Calculated properties

- amorphous InGaZnO4 (cooled at 270 K/ps), O atom (neighbours Ga at 1.86 Å (which has 4 O), In at 2.04 Å (3 O), Zn at 2.06 Å (4 O); 2.55 Å from the defect) at an O vacancy holding one H (charge 0; as H on metal; the missing O was bonded to 2 In, 1 Ga and 1 Zn; nearest metals Ga at 1.8 Å, Zn at 1.8 Å, In at 2.3 Å, In at 3.5 Å and In at 3.6 Å): HSE06 on r2SCAN geometries (remark: not checked against measurements; a learned potential made the glass; this form is never the stable one in HSE06) ¹⁷O isotropic hyperfine coupling constant -44.1 MHz, oxygen-17 principal hyperfine parameter A of smallest magnitude -25.9 MHz, ¹⁷O hyperfine principal value (intermediate in magnitude) -26.5 MHz, oxygen-17 principal hyperfine parameter A of largest magnitude -79.9 MHz
- amorphous indium zinc oxide with an atomic In:Zn ratio of 1:5, O atom (neighbours Zn at 1.97 Å (which has 3 O), Zn at 1.97 Å (4 O), Zn at 2.11 Å (4 O), In at 2.15 Å (5 O); 3.37 Å from the defect) at an O vacancy (charge +1; the missing O was bonded to 1 In and 3 Zn; nearest metals Zn at 1.7 Å, Zn at 2.3 Å, Zn at 2.4 Å, In at 2.6 Å and Zn at 3.3 Å): DFT-r2SCAN (remark: not checked against measurements; a learned potential made the glass; this form is never the stable one in HSE06) ¹⁷O isotropic hyperfine coupling constant -49.1 MHz, oxygen-17 principal hyperfine parameter A of smallest magnitude -35.7 MHz, ¹⁷O hyperfine principal value (intermediate in magnitude) -35.9 MHz, oxygen-17 principal hyperfine parameter A of largest magnitude -75.5 MHz
- amorphous In-Ga-Zn oxide (In:Ga:Zn = 1:4:1), O atom (neighbours Ga at 1.84 Å (which has 4 O), Ga at 1.89 Å (3 O), Zn at 2.14 Å (4 O), Zn at 2.24 Å (5 O); 5.15 Å from the defect) at an O vacancy holding one H (charge 0; as H on metal; the missing O was bonded to 1 In and 3 Ga; nearest metals Ga at 1.8 Å, Ga at 2.0 Å, Ga at 2.4 Å, In at 2.5 Å and Ga at 3.3 Å): DFT-r2SCAN (remark: not checked against measurements; a learned potential made the glass; this form is never the stable one in HSE06) ¹⁷O isotropic hyperfine coupling constant -38.2 MHz, oxygen-17 principal hyperfine parameter A of smallest magnitude -27.6 MHz, ¹⁷O hyperfine principal value (intermediate in magnitude) -27.9 MHz, oxygen-17 principal hyperfine parameter A of largest magnitude -59.2 MHz
- In2O3 in the amorphous state, O atom (neighbours In at 2.11 Å (which has 5 O), In at 2.19 Å (6 O), In at 2.31 Å (6 O), In at 2.37 Å (4 O); 3.1 Å from the defect) at an O vacancy (charge +1; the missing O was bonded to 4 In; nearest metals In at 2.0 Å, In at 2.3 Å, In at 2.4 Å, In at 2.8 Å and In at 4.0 Å): LAK on r2SCAN geometries (remark: not checked against measurements; a learned potential made the glass; it may ionize in a larger cell; this form is never the stable one in HSE06) ¹⁷O isotropic hyperfine coupling constant -73.0 MHz, oxygen-17 principal hyperfine parameter A of smallest magnitude -59.0 MHz, ¹⁷O hyperfine principal value (intermediate in magnitude) -59.0 MHz, oxygen-17 principal hyperfine parameter A of largest magnitude -102 MHz
- amorphous indium gallium oxide with an atomic In:Ga ratio of 2:1, O atom (neighbours In at 2.08 Å (which has 5 O), In at 2.16 Å (5 O), In at 2.17 Å (7 O), In at 2.38 Å (7 O); 2.75 Å from the defect) at an O vacancy (charge +1; the missing O was bonded to 4 In; nearest metals In at 1.9 Å, In at 2.1 Å, In at 2.3 Å, In at 2.5 Å and Ga at 3.4 Å): HSE06 on r2SCAN geometries (remark: not checked against measurements; a learned potential made the glass; it may ionize in a larger cell; this form is never the stable one in HSE06) ¹⁷O isotropic hyperfine coupling constant -38.5 MHz, oxygen-17 principal hyperfine parameter A of smallest magnitude -31.6 MHz, ¹⁷O hyperfine principal value (intermediate in magnitude) -31.8 MHz, oxygen-17 principal hyperfine parameter A of largest magnitude -52.2 MHz
- amorphous indium zinc oxide with an atomic In:Zn ratio of 1:2, O atom (neighbours In at 2.16 Å (which has 4 O), In at 2.25 Å (6 O), In at 2.37 Å (6 O), In at 2.44 Å (6 O); 2.66 Å from the defect) at an O vacancy (charge +1; the missing O was bonded to 2 In and 2 Zn; nearest metals In at 1.8 Å, Zn at 2.0 Å, In at 2.6 Å, Zn at 3.0 Å and Zn at 3.0 Å): LAK on r2SCAN geometries (remark: not checked against measurements; a learned potential made the glass; this form is never the stable one in HSE06) ¹⁷O isotropic hyperfine coupling constant -40.0 MHz, oxygen-17 principal hyperfine parameter A of smallest magnitude -23.8 MHz, ¹⁷O hyperfine principal value (intermediate in magnitude) -24.2 MHz, oxygen-17 principal hyperfine parameter A of largest magnitude -71.9 MHz
- amorphous indium gallium oxide with an atomic In:Ga ratio of 1:2, O atom (neighbours Ga at 1.83 Å (which has 5 O), Ga at 1.90 Å (5 O), In at 2.11 Å (4 O); 3.2 Å from the defect) at an O vacancy (charge +1; the missing O was bonded to 1 In and 3 Ga; nearest metals Ga at 2.1 Å, In at 2.1 Å, Ga at 2.2 Å, Ga at 2.4 Å and Ga at 3.2 Å): DFT-r2SCAN (remark: not checked against measurements; a learned potential made the glass; it may ionize in a larger cell; this form is never the stable one in HSE06) ¹⁷O isotropic hyperfine coupling constant -83.0 MHz, oxygen-17 principal hyperfine parameter A of smallest magnitude -72.0 MHz, ¹⁷O hyperfine principal value (intermediate in magnitude) -72.0 MHz, oxygen-17 principal hyperfine parameter A of largest magnitude -105 MHz
- amorphous indium zinc oxide with an atomic In:Zn ratio of 1:1, O atom (neighbours Zn at 2.01 Å (which has 4 O), Zn at 2.03 Å (4 O), Zn at 2.09 Å (4 O), In at 2.24 Å (5 O); 2.35 Å from the defect) at interstitial H (charge 0; as H on metal; nearest metals Zn at 1.8 Å, Zn at 1.8 Å, Zn at 2.9 Å, Zn at 3.1 Å and In at 3.6 Å): LAK on r2SCAN geometries (remark: a learned potential made the glass; this form is never the stable one in HSE06) ¹⁷O isotropic hyperfine coupling constant -60.0 MHz, oxygen-17 principal hyperfine parameter A of smallest magnitude -26.0 MHz, ¹⁷O hyperfine principal value (intermediate in magnitude) -27.0 MHz, oxygen-17 principal hyperfine parameter A of largest magnitude -126 MHz
- amorphous indium gallium oxide with an atomic In:Ga ratio of 3:1, O atom (neighbours Ga at 1.84 Å (which has 3 O), In at 2.21 Å (5 O), In at 2.32 Å (6 O), In at 2.37 Å (5 O); 2.76 Å from the defect) at an O vacancy (charge +1; the missing O was bonded to 3 In and 1 Ga; nearest metals Ga at 1.8 Å, In at 2.3 Å, In at 2.4 Å, In at 3.2 Å and In at 3.7 Å): HSE06 on r2SCAN geometries (remark: not checked against measurements; a learned potential made the glass; it may ionize in a larger cell; this form is never the stable one in HSE06) ¹⁷O isotropic hyperfine coupling constant -51.6 MHz, oxygen-17 principal hyperfine parameter A of smallest magnitude -43.1 MHz, ¹⁷O hyperfine principal value (intermediate in magnitude) -43.3 MHz, oxygen-17 principal hyperfine parameter A of largest magnitude -68.5 MHz
- amorphous gallium zinc oxide with an atomic Ga:Zn ratio of 1:2, O atom (neighbours Ga at 1.83 Å (which has 3 O), Zn at 2.00 Å (4 O), Zn at 2.07 Å (4 O), Ga at 2.13 Å (5 O); 2.98 Å from the defect) at an O vacancy (charge +1; the missing O was bonded to 2 Ga and 1 Zn; nearest metals Ga at 1.7 Å, Ga at 1.7 Å, Zn at 2.2 Å, Zn at 2.7 Å and Zn at 3.6 Å): LAK on r2SCAN geometries (remark: not checked against measurements; a learned potential made the glass; this form is never the stable one in HSE06) ¹⁷O isotropic hyperfine coupling constant -32.7 MHz, oxygen-17 principal hyperfine parameter A of smallest magnitude -18.6 MHz, ¹⁷O hyperfine principal value (intermediate in magnitude) -19.2 MHz, oxygen-17 principal hyperfine parameter A of largest magnitude -60.3 MHz
- amorphous indium gallium oxide with an atomic In:Ga ratio of 1:1, O atom (neighbours Ga at 1.91 Å (which has 5 O), In at 2.10 Å (4 O), In at 2.22 Å (6 O), In at 2.31 Å (6 O); 3.32 Å from the defect) at an O vacancy (charge +1; the missing O was bonded to 1 In and 2 Ga; nearest metals Ga at 1.7 Å, In at 1.9 Å, Ga at 2.6 Å, Ga at 3.3 Å and In at 3.4 Å): HSE06 on r2SCAN geometries (remark: not checked against measurements; a learned potential made the glass; this form is never the stable one in HSE06) ¹⁷O isotropic hyperfine coupling constant -23.2 MHz, oxygen-17 principal hyperfine parameter A of smallest magnitude -12.9 MHz, ¹⁷O hyperfine principal value (intermediate in magnitude) -13.0 MHz, oxygen-17 principal hyperfine parameter A of largest magnitude -43.5 MHz
- amorphous gallium zinc oxide with an atomic Ga:Zn ratio of 1:1, O atom (neighbours Ga at 1.82 Å (which has 3 O), Ga at 1.83 Å (4 O), Zn at 1.96 Å (4 O); 3.1 Å from the defect) at an O vacancy (charge +1; the missing O was bonded to 2 Ga and 1 Zn; nearest metals Ga at 1.9 Å, Ga at 1.9 Å, Ga at 3.5 Å, Ga at 3.6 Å and Zn at 3.6 Å): DFT-r2SCAN (remark: not checked against measurements; a learned potential made the glass; the structure isn't a minimum in HSE06; this form is never the stable one in HSE06) ¹⁷O isotropic hyperfine coupling constant -33.8 MHz, oxygen-17 principal hyperfine parameter A of smallest magnitude -22.7 MHz, ¹⁷O hyperfine principal value (intermediate in magnitude) -23.1 MHz, oxygen-17 principal hyperfine parameter A of largest magnitude -55.7 MHz